Calculated properties

Within B3LYP-D4/C-PCM, the aqueous cleavage of the Si-Ge bond of SiH2-Ge on an edge of a ten-atom cage cut from silicon and capped with H, as on a (100) face, with Si elsewhere (a cluster model of SiGe) by OH⁻ (with 3 extra water molecules treated explicitly, 1 mol L⁻¹ etchant, direct pathway involving no adduct) (remark: this method missed its lab check; ωB97M-V's barriers for Ge and SiGe are far above those from measured etch rates) is found to have a free energy difference at 25 °C between the two points that fix the ωB97M-V barrier (upper minus lower) of 63.6 kJ mol⁻¹.
gaseous FeI2(CO)3 (name: tricarbonyldiiodoiron) was studied in binary-encounter-Bethe (BEB) theory on G0W0 levels//ωB97X-D3(BJ) (remark: not checked against measurements; a ground state's spin is unsure), where its total electron-impact ionization cross section at 70 eV equals 22.5 Å², its total electron-impact ionization cross section at 100 eV equals 22.0 Å², its total electron-impact ionization cross section at 200 eV equals 17.9 Å², its total electron-impact ionization cross section at 500 eV equals 10.8 Å² and its total electron-impact ionization cross section at 1000 eV equals 6.67 Å².
Within r²SCAN, the F–Ca complex (F(O)–Ca(Hf)) in monoclinic HfO2 [No. 14] (charge state -1, at the O site coordinated by 3 Hf at 2.04–2.14 Å) is found to have a Bader charge of one O atom 3.5 Å from the defect center of -1.30 e, a Bader charge on a single O atom at 3.6 Å from the defect centre, the lower of 2 distinct values there of -1.36 e and a partial charge q from Bader analysis of one O atom 3.6 Å away from the defect center, the higher in signed value of 2 types there of -1.30 e.
the cleavage of Si3H8* into SiH3SiHSiH3* and H* on the (100) face of Co/Si-terminated CoSi predosed with 3.2 Me-amd per square nanometre (1.56 nm² cell, Me-amd: N,N'-dimethylacetamidinate) was studied in r2SCAN+rVV10//rev-vdW-DF2 (remark: not checked against measurements; it may split as it lands; the layer rearranges into a lower form than its reference; the layer has a lower arrangement that the search missed; the slab's lower magnetic state isn't used), where its reaction energy relative to isolated adsorbed species, without coadsorbate interactions equals 0.37 eV.
Within r²SCAN, H diffusion along the coincidence interface of Ru(0001) with Ta-terminated WC-type TaN(0001) (16:13 coincidence cell, rotation angle 13.9°, TaN strained by 2.2% and 2.2%) (remark: this method missed its lab check; an idealized interface) is found to have an E(substitutional H) − E(most stable H state there) of 1.43 eV and an energy of interstitial H above the most favourable H configuration there of 0.00 eV.
Within ωB97M(2) with measured sublimation enthalpies, the reaction Ir(C2H4)2Cp(g) + 9/16 N2H4(g) → Ir(s) + 7/8 CpH(g) + 7/4 C2H4(g) + 9/8 HCN(g) + 15/16 H2(g) (remark: the same calculation in ωB97M-V missed its lab check) is found to have an enthalpy of reaction at 298 K of 1.60 eV.
Within RPBE, Ge diffusion along the Σ3 (111)[1-10] symmetric tilt grain boundary in fcc Cu (remark: the same calculation in r2SCAN missed its lab check) is found to have an E(substitutional Ge) − E(most stable Ge state there) of 0.00 eV and an E(Ge_Cu + V_Cu pair) − E(most stable Ge state there) of 0.83 eV.
a single Cr adatom on Si(100)-(2×1), with one H on each dimer atom was studied in r2SCAN+rVV10, where its minimum adatom–Si distance at the TS of the lowest-barrier hop equals 2.62 Å, its transition-state height above the clean surface's topmost atom, for the lowest-barrier hop equals -0.95 Å, its Bader charge in the transition state (TS) of the easiest hop equals 0.46 e and its unsigned Hirshfeld spin moment of the adatom in the transition state for the easiest hop equals 4.78 Bohr magnetons.